Simulation summary

DFT (LDA) run on gallium cobalt fluoride GaCoF6 (No. 148) (remark: doubtful: the average over energy may be far from the value at the Fermi level itself, and can even change the other way) finished: mean density of states in a window of roughly ±0.2 eV centred on EF = 0.905 states/eV per atom
r²SCAN+SOC run on barium niobium phosphide BaNbP2 (No. 166) finished: mean density of states in a window of roughly ±0.2 eV centred on EF = 0.612 states/eV per atom, mean Fermi velocity ⟨vF⟩ = 3.691 10⁵ m/s
vdW-DF-cx run on Ba2IrRhNb2F2 (No. 115), using the Ba2IrRhSb2F2 cell parameters finished: mean density of states in a window of roughly ±0.2 eV centred on EF = 1.059 states/eV per atom
DFT (r2SCAN) run on yttrium titanium iridium silicide Y2TiIrSi2 (No. 115), using the Y2TiCoSi2 cell parameters finished: mean density of states in a window of roughly ±0.2 eV centred on EF = 1.075 states/eV per atom
DFT-PBEsol run on Ir-Sn compound Ir7Sn (No. 225), using the Pt7Sn cell parameters finished: mean density of states in a window of roughly ±0.2 eV centred on EF = 0.898 states/eV per atom, polycrystalline shear modulus in the Voigt-Reuss-Hill approximation = 145.0 GPa, VRH Young's modulus = 363.6 GPa, elastic modulus C11 = 408.6 GPa, elastic modulus C12 = 165.6 GPa, elastic modulus C44 = 163.1 GPa
DFT (r2SCAN) run on Co-Ni-Fe compound CoNi3Fe4 (No. 160) finished: mean density of states in a window of roughly ±0.2 eV centred on EF = 0.864 states/eV per atom, electron spin polarization in an energy window around EF = -68.84 %, largest local spin magnetic moment μ_spin = 2.914 μB
DFT (r2SCAN) run on BaAlTe2F (No. 123), using the BaScTe2F cell parameters finished: mean density of states in a window of roughly ±0.2 eV centred on EF = 0.264 states/eV per atom, polycrystalline shear modulus in the Voigt-Reuss-Hill approximation = 25.37 GPa, VRH Young's modulus = 61.23 GPa, elastic modulus C11 = 64.24 GPa, elastic modulus C12 = 21.90 GPa, elastic modulus C13 = 20.57 GPa
DFT (r2SCAN) run on In5N4P (No. 160), -1% [11-20] uniaxial strain finished: mean density of states in a window of roughly ±0.2 eV centred on EF = 0.062 states/eV per atom, strain-induced change in total energy = 0.704 meV/atom, uniaxial stress (+ tensile, − compressive) = -1.266 GPa